Computed values

The (100) surface of Si3GeSn2 (I-4m2) (4.1 Å film, hydrogen-capped) was studied in LDA, where its ionization energy equals 4.9 eV. The (0 1 0) facet of HZO (Pc) (10.1 Å film) was studied in PBEsol, where its ionization energy equals 7.1 eV. Within PBE, the (100) surface of ZrO2 (P42/nmc) (9.1 Å film) is found to have an ionization energy of 5.1 eV. A nanosheet of In₆TeSe₃S₂ was studied in PBE+D4 (remark: doubtful), where its ionization energy equals 6.1 eV. Within HSE06@PBE, the (1 1 0) facet of Pb₅Se₄Te (C2/m) (8.2 Å film) is found to have an ionization energy of 4.9 eV. The (112̄0) facet of Zn₂SSe (R3m) (7.8 Å film) was studied in PBE+D3(BJ), where its ionization energy equals 5.8 eV. A nanosheet of BiSbSeTe₂ (C2/m) (1 layer) was studied in PBE+D3(BJ), where its ionization energy equals 5.1 eV. Within LDA, the (112̄0) facet of YScAlN₃ (P3m1) (9.5 Å film) is found to have an ionization energy of 3.5 eV. A nanosheet of WMoSe₄ (Pmma) (2 layers) was studied in PBE+D3(BJ), where its ionization energy equals 5.0 eV. A nanosheet of In₆Se₅S (Cm) (2 layers) was studied in PBE+D3 (remark: doubtful), where its ionization energy equals 5.8 eV. The (0 1 0) facet of ScCu₃In₂O₆ (C2/m) (14.8 Å film) was studied in r2SCAN+D3(BJ)-ATM, where its ionization energy equals 4.3 eV. Within PBE, the (1 1 0) facet of GeSiO₄ (I4₁md) (8.7 Å film) is found to have an ionization energy of 8.4 eV.